Task: estimate the transition-state theory on rev-vdW-DF2//r²SCAN+rVV10 result for the reaction Ru(tmm)(CO)3 → C7H5O3Ru* + H* (by C-H scission; Ru(tmm)(CO)3 = tricarbonyl(trimethylenemethane)ruthenium) at a full inhibitor layer of butanethiol (bound by BuSH → C4H9S* + ½ H2; 5.9 per nm²), less one molecule per cell, on bare Mo(110) (1.54 nm² cell, gas at 10 Pa) (remark: not checked against measurements; an unconfirmed saddle; with estimated vibrations).
Answer: Arrhenius activation energy of the reaction from the adsorbed state (250 °C) 0.76 eV, log10 of the rate constant of the reaction from the adsorbed state in s⁻¹ (250 °C) 3.3, log10 of the reverse rate constant in s⁻¹ (250 °C) 6.2 and log10 of the reaction probability per collision (250 °C) -12.1

Q: What does transition-state theory on r²SCAN+rVV10 give for the reaction Mo(CO)6 → Mo(CO)5* + CO at a full inhibitor layer of trimethoxy(propyl)silane (bound by Si(nPr)(OMe)3 + H* → SiC5H13O2* + CH4O; 2.8 per nm²), less one molecule per cell, on amorphous SiO2 film surface with an areal OH density of 4.1/nm² (1.45 nm² cell, gas at 10 Pa) (remark: not checked against measurements; one patch of a glass that a learned potential made; the slab has a lower form; with estimated vibrations)?
A: The Arrhenius activation energy of the reaction from the adsorbed state (250 °C) is 1.16 eV, the log10 of the prefactor of the reaction from the adsorbed state in s⁻¹ (250 °C) is 11.7, the log10 of the rate constant of the reaction from the adsorbed state in s⁻¹ (250 °C) is 0.5, the log10 of the reverse rate constant in s⁻¹ (250 °C) is 8.2 and the log10 of the reaction probability per collision (250 °C) is -9.9.

Q: What does transition-state theory on r²SCAN+rVV10 give for the reaction [C2H3O2]* + HfCpCl3 → Cl* + [C2H3O2]Hf(C5H5)Cl2* (HfCpCl3 = trichloro(cyclopentadienyl)hafnium) at a full inhibitor layer of acetic acid (bound by AcOH → C2H3O2* + ½ H2; 7.6 per nm²) on bare Ru(0001) (1.57 nm² cell, gas at 10 Pa) (remark: not checked against measurements; a higher saddle may lie on the way; with estimated vibrations)?
A: The Arrhenius activation energy of the reaction from the adsorbed state (250 °C) is 2.35 eV, the log10 of the prefactor of the reaction from the adsorbed state in s⁻¹ (250 °C) is 11.8, the log10 of the rate constant of the reaction from the adsorbed state in s⁻¹ (250 °C) is -10.9 and the log10 of the reaction probability per collision (250 °C) is -25.3.

Q: What does transition-state theory on optB88-vdW//r²SCAN+rVV10 give for the reaction Ru(acac)2(CO)2 → C12H13O6Ru* + H* (by C-H scission; Ru(acac)2(CO)2 = bis(acetylacetonato)dicarbonylruthenium) on bare (110) face of tungsten (1.48 nm² cell, gas at 10 Pa) (remark: r2SCAN+rVV10 missed its lab check on sticking probabilities; a lower path may exist; crowded by its periodic images; the adsorbed molecule has a nearly broken bond)?
A: The Arrhenius activation energy of the reaction from the adsorbed state (250 °C) is 1.36 eV and the log10 of the rate constant of the reaction from the adsorbed state in s⁻¹ (250 °C) is 0.4.

Task: estimate the transition-state theory on r²SCAN+rVV10 result for the reaction CoCp2 → C10H9Co* + H* (by C-H scission; CoCp2 = bis(cyclopentadienyl)cobalt) at a full inhibitor layer of aniline (bound by aniline → C6H6N* + ½ H2; 2.0 per nm²) on bare (0001) face of cobalt (1.47 nm² cell, gas at 10 Pa) (remark: not checked against measurements; an unconfirmed saddle; the inhibitors move aside, over an unknown barrier; with estimated vibrations).
Answer: Arrhenius activation energy of the reaction from the adsorbed state (250 °C) 0.88 eV, log10 of the prefactor of the reaction from the adsorbed state in s⁻¹ (250 °C) 11.2, log10 of the rate constant of the reaction from the adsorbed state in s⁻¹ (250 °C) 2.7 and log10 of the reaction probability per collision (250 °C) -7.8

Q: What does transition-state theory on rev-vdW-DF2//r²SCAN+rVV10 give for the reaction O-H* + MoCl5 → O-MoCl4* + HCl at a full inhibitor layer of acetic acid (bound by AcOH + OH* → C2H3O2* + H2O; 3.9 per nm²), less one molecule per cell, on amorphous Ta2O5 film surface with an areal OH density of 4.7/nm² (1.27 nm² cell, gas at 10 Pa) (remark: not checked against measurements; one patch of a glass that a learned potential made; the slab has a lower form; with estimated vibrations)?
A: The Arrhenius activation energy of the reaction from the adsorbed state (400 °C) is 1.05 eV, the log10 of the rate constant of the reaction from the adsorbed state in s⁻¹ (400 °C) is 5.4, the log10 of the reverse rate constant in s⁻¹ (400 °C) is 6.8 and the log10 of the reaction probability per collision (400 °C) is -1.4.

Task: estimate the transition-state theory on r²SCAN+rVV10 result for the reaction [C4H10O3P]* + MoO2Cl2 → Cl* + [C4H10O3P]MoO2Cl* at a full inhibitor layer of butylphosphonic acid (bound by BuPO3H2 → PC4H10O3* + ½ H2; 5.4 per nm²), less one molecule per cell, on bare (111) face of copper (1.48 nm² cell, gas at 10 Pa) (remark: not checked against measurements; from a constrained structure, not a true saddle; the reference layer relaxed to a lower form; the top may be a constrained point on the way into the layer; with estimated vibrations).
Answer: Arrhenius activation energy of the reaction from the adsorbed state (400 °C) 0.47 eV, log10 of the prefactor of the reaction from the adsorbed state in s⁻¹ (400 °C) 12.2, log10 of the rate constant of the reaction from the adsorbed state in s⁻¹ (400 °C) 8.7, log10 of the reverse rate constant in s⁻¹ (400 °C) 5.6 and log10 of the forward rate per site in s⁻¹, ignoring the reverse reaction (400 °C) -0.6

Q: What does transition-state theory on optB88-vdW//r²SCAN+rVV10 give for the reaction MoO2Br2 → MoO2Br* + Br* at a full inhibitor layer of acetylacetone (enol) (bound by Hacac → C5H7O2* + ½ H2; 3.4 per nm²), less one molecule per cell, on clean (100) surface of TiN (1.78 nm² cell, gas at 10 Pa) (remark: not checked against measurements; from a constrained structure, not a true saddle; the adsorbed precursor is ionized, so this holds only at about one per cell; the top may be a constrained point on the way into the layer; with estimated vibrations)?
A: The Arrhenius activation energy of the reaction from the adsorbed state (400 °C) is 0.25 eV and the log10 of the rate constant of the reaction from the adsorbed state in s⁻¹ (400 °C) is 10.7.

Task: estimate the transition-state theory on optB88-vdW//r²SCAN+rVV10 result for the reaction N-H* + MoO2Cl2 → N-MoO2Cl* + HCl at a full inhibitor layer of 1,2,4-triazole (bound by triazole + NH2* → C2H2N3* + NH3; 3.4 per nm²) on amorphous Si3N4 with 4.3×10¹⁴ cm⁻² NH2 and 4.3×10¹⁴ cm⁻² NH (1.16 nm² cell, gas at 10 Pa) (remark: not checked against measurements; its edge-sharing tetrahedra may be unusually reactive; one patch of a glass that a learned potential made; the slab has a lower form; with estimated vibrations).
Answer: Arrhenius activation energy of the reaction from the adsorbed state (400 °C) 1.74 eV, log10 of the rate constant of the reaction from the adsorbed state in s⁻¹ (400 °C) 0.2 and log10 of the reaction probability per collision (400 °C) -8.0

Q: What does transition-state theory on r²SCAN+rVV10 give for the reaction Cl* + SiMe3(NMe2) → NMe2* + SiMe3Cl (SiMe3(NMe2) = (dimethylamino)trimethylsilane) on chlorinated (-111) surface of monoclinic HfO2 with terminal and bridging Cl coverages of 2.3 and 6.9 nm⁻², respectively (1.31 nm² cell, gas at 10 Pa) (remark: this method missed its lab check on sticking probabilities; includes the strain of a crowded layer)?
A: The Arrhenius activation energy of the reaction from the adsorbed state (250 °C) is 3.03 eV, the log10 of the prefactor of the reaction from the adsorbed state in s⁻¹ (250 °C) is 9.8, the log10 of the rate constant of the reaction from the adsorbed state in s⁻¹ (250 °C) is -19.4, the log10 of the reverse rate constant in s⁻¹ (250 °C) is -12.9 and the log10 of the reaction probability per collision (250 °C) is -32.9.

Q: What does transition-state theory on r²SCAN+rVV10 give for the reaction O-H* + MoO2Cl2 → O-MoO2Cl* + HCl at a full inhibitor layer of hexamethyldisilazane (bound by SiMe3(NHSiMe3) + H* → SiC3H9* + SiC3H11N; 2.7 per nm²) on amorphous Al2O3 with 7.2 OH per nm² (1.11 nm² cell, gas at 10 Pa) (remark: not checked against measurements; from a constrained structure, not a true saddle; one patch of a glass that a learned potential made; the products lie above the transition state; the slab has a lower form; with estimated vibrations)?
A: The Arrhenius activation energy of the reaction from the adsorbed state (400 °C) is 0.49 eV, the log10 of the prefactor of the reaction from the adsorbed state in s⁻¹ (400 °C) is 13.2, the log10 of the rate constant of the reaction from the adsorbed state in s⁻¹ (400 °C) is 9.5 and the log10 of the reaction probability per collision (400 °C) is -4.4.

Task: estimate the transition-state theory on optB88-vdW//r²SCAN+rVV10 result for the reaction HfCp2Me2 → C12H15Hf* + H* (by C-H scission; HfCp2Me2 = bis(cyclopentadienyl)dimethylhafnium) on bare C54-TiSi2(001) (1.57 nm² cell, gas at 10 Pa) (remark: r2SCAN+rVV10 missed its lab check on sticking probabilities; a lower, reacted state exists; the slab has a lower form).
Answer: Arrhenius activation energy of the reaction from the adsorbed state (250 °C) 0.47 eV, log10 of the rate constant of the reaction from the adsorbed state in s⁻¹ (250 °C) 7.5 and log10 of the reaction probability per collision (250 °C) 0.0